First-principles data

Compound; Symmetry; Theory; Remark; Result
La4PTe2S; P2/m; r2SCAN+rVV10; metallic, and in good metals electrons carry most of the heat; "B/G 1.82; P-wave velocity VP 4.46 km s⁻¹; transverse wave speed cT 2.51 km s⁻¹; mean sound velocity vm 2.79 km s⁻¹; Debye temperature (ΘD) 268 K; minimal lattice thermal conductivity (k_min) 0.55 W/m-K"
NaPb₂BiCl₈; P2/m; r2SCAN+rVV10; -; "main component Vzz of the EFG tensor at Na 0.36 ×10²¹ V/m²; electric field gradient asymmetry η at the sodium nucleus 0.01; magnitude of the Na quadrupole coupling constant 0.914 MHz; highest nuclear quadrupole resonance frequency of sodium 0.457 MHz; main component Vzz of the EFG tensor at Pb -7.30 ×10²¹ V/m²; electric field gradient asymmetry η at the lead nucleus 0.62"
MnAs₂; Pnnm; DFT-r2SCAN; -; "orbital-resolved DOS at EF for Mn 3d (eV⁻¹ per Mn atom) 0.42; orbital-resolved DOS at EF for As 4s (eV⁻¹ per As atom) 0.021; orbital-resolved DOS at EF for As 4p (eV⁻¹ per As atom) 0.21"
dititanium oxide (Ti₂O); Pnnm; DFT-r2SCAN; -; density of states at the Fermi level 0.36 per eV per atom